First-principles data

V_O with 2 added H near the m-HfO$_2$(001)/a-SiO$_2$ interface, interface 1, 5.9 Å deep in the monoclinic HfO$_2$
functional: HISS
remark: one site in one model; an unsure charge correction; its depth differs with its charge; not checked against measurements
binding energy (positive if bound) relative to 2 free H atoms (Fermi level at the CBM of monoclinic HfO2): 6.46 eV